Calculated properties

crystal & symmetry & functional & real part of the dielectric constant at a wavelength of 633 nm & imaginary dielectric function ε2(633 nm) \\
\hline
stage-1 LiC6 & - & DFT-r2SCAN & -5.1 & 0.53 \\
Pt2NiGe & I4/mcm & DFT-r2SCAN & 5.2 & 46 \\
NdBe13 & Fm-3c & DFT-r2SCAN & 3.0 & 15 \\
Ni2RhBi4 & C2/m & DFT-r2SCAN & -5.2 & 20 \\
Sr2GeAsP & P21/m & r2SCAN+rVV10 & 5.8 & 4.6 \\
Y3Ga4Al2 & C2/m & DFT-r2SCAN & 7.1 & 13 \\
YNi2Zn2 & I4/mmm & DFT-r2SCAN & -8.5 & 15 \\
ScMg2Bi & P4/mmm & DFT-r2SCAN & 0.25 & 16 \\